With r²SCAN, we obtain for TiPtIn (No. 189) a formation energy of -0.69 eV/atom.
With r²SCAN, we obtain for Zr<sub>2</sub>ZnN (No. 63) a formation energy of -1.15 eV/atom.